DFT results

V_N near the Si3N4/Al0.25Ga0.75N interface on the polar faces of Al0.25Ga0.75N, interface 2 between Al0.25Ga0.75N (N face, (000-1)) and amorphous Si3N4, 4.0 Å into the Si3N4, 3 Si nearest neighbours by TASK (remark: one site in one model; a metastable level in HSE06; not converged with the cell's size; the same calculation in HSE06 missed its lab check) → defect transition level (+3/+2) above E_V of Al0.25Ga0.75N 2.01 eV
an O vacancy near the interface of Al2O3 on Al0.25Ga0.75N(0001), 2.7 Å into the amorphous Al2O3 from interface 1, the Ga face, (0001), of Al0.25Ga0.75N against Al2O3, at a site bonded to 4 Al by HISS (remark: one site in one model; includes a wider rearrangement of the stack; not converged with the cell's size; a lower structure may be missing; the same calculation in HSE06 missed its lab check) → defect transition level (+2/0) above E_V of Al0.25Ga0.75N 3.90 eV